Calculated properties

Compound & Symmetry & Functional & Formation energy per atom [eV/atom] \\
\hline
hexagonal LiCu₃AlSbO₆ & P6̄c2 & r²SCAN & -1.66 \\